Simulation summary

one adsorbed Cu atom at a B-type step (triangular microfacet) of Cu(111) with an alternating Cu–Co step edge
functional: DFT-PBEsol
remark: the added element's arrangement is assumed
first-neighbour Cu distance at the step foot: 2.35 Å
Bader charge at the foot of the step: -0.02 e
size of the Hirshfeld local spin moment at the step foot: 0.02 μB